| Compound | Symmetry | System | Method | Remark | Result |
|---|---|---|---|---|---|
| orthorhombic ZnHg2SeTe2 | #44 | at 3 GPa | r²SCAN | - | maximum first-shell bond length around selenium 2.652 Å; dilatation ΔV/V -5.513 % |
| tetragonal In2Ni2LaB | #123 | - | PBEsol | without LO-TO splitting | highest-frequency Γ mode without LO–TO splitting 390 cm⁻¹ |